Task: estimate the r²SCAN+rVV10 result for CsW2ReTe3 [P21/m].
Answer: density 8.79 g/cm³, energy above the lowest-energy combination of other phases 73 meV per atom, E_coh 5.06 eV per atom and density of states at the Fermi level 0.41 per eV per atom

Task: estimate the r²SCAN result for Zr3SbO8 [P1].
Answer: density 5.94 g/cm³, energy above the lowest-energy combination of other phases 31 meV per atom and E_coh 6.68 eV per atom

Task: estimate the r²SCAN+rVV10 result for TiH6C2P2O6 [P63].
Answer: density 1.88 g/cm³, energy above the lowest-energy combination of other phases -7 meV per atom and E_coh 4.97 eV per atom

Q: What does r²SCAN give for TaNiGa [Cmcm]?
A: The density is 12.42 g/cm³, the energy above the lowest-energy combination of other phases is 10 meV per atom, the E_coh is 5.54 eV per atom and the density of states at the Fermi level is 0.58 per eV per atom.

Task: estimate the r²SCAN+rVV10 result for shcherbinaite (V2O5).
Answer: density 3.50 g/cm³ and E_coh 5.94 eV per atom
As measured, V2O5 (Pmmn) has a density of 3.357 g/cm³ and a cohesive energy of 5.68 eV per atom (atomization enthalpy at 298 K, from measured heats, thermochemical cycle).

Task: estimate the r²SCAN+rVV10 result for CdRh2Se4 [Fd-3m].
Answer: density 6.97 g/cm³, energy above the lowest-energy combination of other phases 11 meV per atom and E_coh 3.97 eV per atom

Task: estimate the r²SCAN+rVV10 result for MgCO3 [Cmcm].
Answer: density 2.96 g/cm³ and E_coh 5.82 eV per atom
Experimentally, MgCO3 (R-3c) has a cohesive energy of 2707.7 kJ/mol (298.15 K, atomisation enthalpy at 298 K). Experimentally, MgCO3 (magnesite, R-3c) has a density of 3 g/cm³.

Task: estimate the r²SCAN result for BeS [R3m].
Answer: density 2.36 g/cm³, energy above the lowest-energy combination of other phases 6 meV per atom and E_coh 4.59 eV per atom
As measured, BeS (F-43m) has a cohesive energy of 200 kcal/mol (four-coordinate structure). As measured, BeS (ZnS type, F-43m) has a density of 2.36 g/cm³.

Q: What does r²SCAN give for Ca16Si3Sb2Te7 [P1]?
A: The density is 3.74 g/cm³, the energy above the lowest-energy combination of other phases is 51 meV per atom and the E_coh is 3.76 eV per atom.

Task: estimate the r²SCAN result for Y9Al [Cmmm].
Answer: density 4.36 g/cm³, energy above the lowest-energy combination of other phases 42 meV per atom, E_coh 4.13 eV per atom and density of states at the Fermi level 1.10 per eV per atom

Q: What does r²SCAN+rVV10 give for Sr6Yb2As2Te5 [R-3m]?
A: The density is 5.32 g/cm³, the energy above the lowest-energy combination of other phases is 24 meV per atom and the E_coh is 4.13 eV per atom.

Task: estimate the PBEsol result for Ti3MoGa4 [I4/mmm].
Answer: density 7.22 g/cm³, energy above the lowest-energy combination of other phases 66 meV per atom and density of states at the Fermi level 0.65 per eV per atom

Q: What does r²SCAN+rVV10 give for IrOsSbTeSeS [Pc]?
A: The density is 10.72 g/cm³, the energy above the lowest-energy combination of other phases is 91 meV per atom and the E_coh is 4.90 eV per atom.

Q: What does r²SCAN give for MgCu4P2 [P42/mnm]?
A: The density is 5.97 g/cm³, the energy above the lowest-energy combination of other phases is 10 meV per atom, the E_coh is 3.70 eV per atom and the density of states at the Fermi level is 0.14 per eV per atom.

Task: estimate the r²SCAN result for K5Na24 [Cmmm].
Answer: density 0.95 g/cm³, energy above the lowest-energy combination of other phases 13 meV per atom, E_coh 1.03 eV per atom and density of states at the Fermi level 0.53 per eV per atom

Q: What does r²SCAN give for KInSe2 [I4/mcm]?
A: The density is 4.49 g/cm³, the energy above the lowest-energy combination of other phases is -75 meV per atom and the E_coh is 3.19 eV per atom.